Computed values

* rhombohedral GeTe (germanium telluride) [R3m, No. 160], polar rhombohedral structure, in biaxial tension in (11-20), equal strains in the plane, free along its normal: r2SCAN (remark: past the first instability in r2SCAN) strain energy (at 8% biaxial strain) 57.3 meV/atom, strain energy (at 10% biaxial strain) 82.1 meV/atom, strain energy (at 12% biaxial strain) 108.4 meV/atom, strain energy (at 14% biaxial strain) 135.1 meV/atom, strain energy (at 16% biaxial strain) 161.2 meV/atom
* cubic W (tungsten) [Pm3̄n, No. 223], A15 structure, (001)[110] shear, all other stress components relaxed: r2SCAN strain energy (at 21% shear strain) 225.3 meV/atom, strain energy (at 24.5% shear strain) 298.5 meV/atom
* cubic V (vanadium) [Im3̄m, No. 229], under uniaxial tension along [100], all other stress components relaxed: r2SCAN (remark: past the first instability in r2SCAN) strain energy (at 20% tensile strain) 183.7 meV/atom
* cubic AlAs (aluminum arsenide) [F4̄3m, No. 216], compressed along the [110] axis, cell otherwise free to relax: r2SCAN strain energy (at 12% compressive strain) 151.6 meV/atom
* monoclinic ZrO₂ (zirconia) [P2₁/c, No. 14], baddeleyite lattice, a < b < c, β = 99°, stretched along [010], other σ_ij = 0: r2SCAN strain energy (at 11.2% tensile strain) 111.8 meV/atom, strain energy (at 11.6% tensile strain) 117.2 meV/atom, strain energy (at 11.9% tensile strain) 122.4 meV/atom
* CoAl [Pm-3m], in compression along [111], other stresses relaxed: r2SCAN strain energy (at 0.8% compressive strain) 0.9 meV/atom, strain energy (at 2% compressive strain) 6.0 meV/atom, strain energy (at 4% compressive strain) 25.1 meV/atom, strain energy (at 6% compressive strain) 60.0 meV/atom, strain energy (at 8% compressive strain) 113.5 meV/atom, strain energy (at 10% compressive strain) 189.1 meV/atom
* hexagonal Co (cobalt) [P6₃/mmc, No. 194], sheared along [1̄1̄23] on (112̄2), cell otherwise free to relax: PBEsol strain energy (at 14.9% shear strain) 81.6 meV/atom, strain energy (at 15.8% shear strain) 88.9 meV/atom, strain energy (at 17.5% shear strain) 102.4 meV/atom
* cubic Ag (silver) [Fm3̄m, No. 225], sheared along [11̄0] on (111), cell otherwise free to relax: r2SCAN strain energy (at 1.4% shear strain) 0.2 meV/atom, strain energy (at 3.5% shear strain) 1.2 meV/atom, strain energy (at 7% shear strain) 4.7 meV/atom, strain energy (at 10.5% shear strain) 9.8 meV/atom, strain energy (at 12.2% shear strain) 12.7 meV/atom, strain energy (at 14% shear strain) 15.6 meV/atom
* cubic PtAl₂ (platinum dialuminide) [Fm3̄m, No. 225], fluorite, sheared on the (111) plane in the [112̄] direction, all other stresses relaxed to zero: r2SCAN (remark: past the first instability in r2SCAN) strain energy (at 17.5% shear strain) 75.3 meV/atom, strain energy (at 21% shear strain) 106.5 meV/atom, strain energy (at 24.5% shear strain) 142.5 meV/atom, strain energy (at 28% shear strain) 182.6 meV/atom, strain energy (at 31.5% shear strain) 230.1 meV/atom, strain energy (at 33% shear strain) 251.8 meV/atom
* cubic ZnS (zinc sulfide) [F4̄3m, No. 216], sheared along [112̄] on (111), cell otherwise free to relax: r2SCAN strain energy (at 1.4% shear strain) 0.3 meV/atom, strain energy (at 3.5% shear strain) 1.9 meV/atom, strain energy (at 7% shear strain) 7.5 meV/atom, strain energy (at 10.5% shear strain) 16.3 meV/atom, strain energy (at 14% shear strain) 27.7 meV/atom, strain energy (at 17.5% shear strain) 41.6 meV/atom
* orthorhombic TiSi₂ (titanium disilicide) [Cmcm, No. 63], C49 structure with a < c < b, stretched along [010] under uniaxial stress: r2SCAN strain energy (at 1% tensile strain) 0.8 meV/atom, strain energy (at 2.5% tensile strain) 4.6 meV/atom, strain energy (at 5% tensile strain) 17.4 meV/atom, strain energy (at 7.5% tensile strain) 37.1 meV/atom, strain energy (at 10% tensile strain) 62.9 meV/atom, strain energy (at 12.5% tensile strain) 94.0 meV/atom
* orthorhombic PtSi (platinum silicide) [Pnma, No. 62], MnP-type phase, cell edges b < a < c, stretched along [100] with zero transverse and shear stresses: r2SCAN (remark: in r2SCAN the structure is unstable, or nearly so, even before it's strained) strain energy (at 1% tensile strain) 0.9 meV/atom, strain energy (at 2.5% tensile strain) 5.4 meV/atom, strain energy (at 5% tensile strain) 18.9 meV/atom, strain energy (at 7.5% tensile strain) 36.6 meV/atom, strain energy (at 10% tensile strain) 57.4 meV/atom, strain energy (at 11.5% tensile strain) 70.0 meV/atom
* tetragonal Pt₂Si (diplatinum silicide) [I4/mmm, No. 139], under uniaxial tension along [100], all other stress components relaxed: r2SCAN strain energy (at 1% tensile strain) 0.7 meV/atom, strain energy (at 2.5% tensile strain) 4.6 meV/atom, strain energy (at 5% tensile strain) 18.2 meV/atom, strain energy (at 7.5% tensile strain) 40.3 meV/atom, strain energy (at 8.8% tensile strain) 54.4 meV/atom, strain energy (at 9.4% tensile strain) 62.2 meV/atom
* cubic Ni₃Al (trinickel aluminide) [Pm3̄m, No. 221], Cu₃Au-type, simple shear on the (111) plane in the [1̄1̄2] direction, other stress components relaxed: PBEsol (remark: past the first instability in PBEsol) strain energy (at 17.5% shear strain) 81.9 meV/atom, strain energy (at 21% shear strain) 118.0 meV/atom, strain energy (at 24.5% shear strain) 158.6 meV/atom, strain energy (at 28% shear strain) 201.9 meV/atom, strain energy (at 31.5% shear strain) 245.9 meV/atom, strain energy (at 35% shear strain) 288.2 meV/atom
* rhombohedral Ga₂O₃ (gallium oxide) [R3̄c, No. 167], corundum lattice, sheared along [11̄00] on the (0001) plane, remaining stresses kept at zero: r2SCAN strain energy (at 1.4% shear strain) 0.5 meV/atom, strain energy (at 3.5% shear strain) 3.1 meV/atom, strain energy (at 7% shear strain) 12.0 meV/atom, strain energy (at 10.5% shear strain) 25.7 meV/atom, strain energy (at 14% shear strain) 43.0 meV/atom, strain energy (at 14.9% shear strain) 47.4 meV/atom
* GaSb [F-43m], in tension along [100], other stresses relaxed: r2SCAN strain energy (at 30% tensile strain) 434.5 meV/atom, strain energy (at 32.5% tensile strain) 487.0 meV/atom